formula & system & functional & remark & result \\
\hline
H/Si$_{0.5}$Ge$_{0.5}$(100)-(2×1) at a coverage of one H on each dimer atom & etch step (*Si)SiH3 + H(g) → *Si• + SiH4(g) (H• breaking the last Si-Si back bond; once the site has reacted with 2 H2), at a site with one Si that starts bonded to H at 1.48, H at 1.49, H at 1.49 and Si at 2.35 Å, whose 2.35 Å bond breaks, 1.22 nm² cell & r2SCAN+rVV10 & may include the relief of strain in an etched pit; one random arrangement of the alloy & zero-point contribution to ΔE$_{rxn}$ from separated reactants to separated products 0.15 eV \\
mono-H-terminated Si(100)-(2×1) (one H bonded to each dimer atom) & etch step (*Si)2(*SiH)SiF + F2(g) → (*Si)(*SiH)SiF2 + *SiF (F2 breaking the Si-Si back bond), 1.18 nm² slab cell & r2SCAN+rVV10 & - & ΔE$_{ZPE}$ for the reaction, from isolated reactants to product 0.07 eV \\
amorphous SiO2 with 4.1 Si-CH3 per nm² & etch step (*O)3Si(CH3) + HF(g) → (*O)3SiF + CH4(g) (HF replacing CH3), 1.45 nm² cell, Si site starting with 1.62, 1.64 and 1.67 Å bonds to O and one 1.85 Å bond to C & r2SCAN+rVV10 & may include the release of crowding strain; one patch of a glass that a learned potential made; one site of one small amorphous model & zero-point vibrational energy correction to the overall reaction energy, separated reactants to separated products 0.04 eV \\
(0001) face of 4H-SiC with one hydrogen atom bonded to every surface silicon atom & etch step (*C)3SiH + OH(g) → (*C)3Si• + H2O(g) (OH• taking H), A$_{cell}$ = 0.98 nm² & r2SCAN+rVV10 & on the hexagonally stacked one of this polytype's two terraces & zero-point contribution to ΔE$_{rxn}$ from separated reactants to separated products 0.11 eV \\